Computed values

Ba$_{2}$HgO$_{2}$Br$_{2}$ (C2/m, No. 12) / r2SCAN+rVV10 / formation energy relative to the convex hull: 0.0 meV atom⁻¹ / atomisation energy per atom: 4.20 eV per atom / calculated density: 6.10 g/cm3 / spin-orbit-corrected formation energy per atom: -2.225 eV per atom